formula  system  method  remark  Ea from the adsorbed state [eV]  transition-state energy relative to the separated reactants [eV]
clean TiN(100)  reaction Hf(MeCp)2Me2 → C14H19Hf* + H* (by C-H scission, on the surface's metal atoms; Hf(MeCp)2Me2 = dimethylbis(methylcyclopentadienyl)hafnium), slab cell with a surface area of 1.78 nm²  r²SCAN+rVV10  this method missed its lab check on barriers  1.47  0.24